## Nb14WPt (space group Cmmm), neutral vacant niobium site (site 3 of 6), 32 atoms per supercell
PBEsol results
density of states within about 0.4 eV of the Fermi level: 1.023 states/eV per atom

## Ir3Se2Te4 (space group C2/m), (110) surface, 7.7 Å film
PBEsol results
surface energy: 1.2 J/m2

## Ti5MnRh4 (space group P4/mmm), (110) face, 4.2 Å thick
PBEsol results
surface energy: 2.2 J/m2

## PtCu (space group I4_1/amd), (001) face, 15.2 Å thick
HSE06 results
calculated band gap: 0.0 eV

## SnGeSeTe (space group Pm)
LDA results
calculated gap between filled and empty levels: 0.126 eV

## Au2Cu2Sn (space group I4mm), neutral Cu-on-Au antisite (10-fold site), 25-atom cell, from the pure elements
PET-MAD-S 1.6 (machine-learned potential) results
defect formation energy: 0.3 eV

## ScAgP2O7 (space group C2), neutral vacant oxygen site (site 3 of 4), 33-atom supercell, referenced to the pure elements
MACE-MPA-0+D3(BJ) (machine-learned potential) results
defect formation energy: 4.9 eV

## Sr5Ca2 (space group C2/c), (001) face, 10.6 Å thick
WC results
remark: doubtful: it includes the strain energy of another functional's geometry
surface energy: 0.7 J/m2